SnSSe (space group No. 8); DFT-PBEsol; lattice constant a 12.85 Å; lattice constant b 7.490 Å; lattice constant c 7.482 Å; density 5.132 g/cm³; mean distance to the nearest neighbour 2.621 Å; β of the conventional cell 124.3 °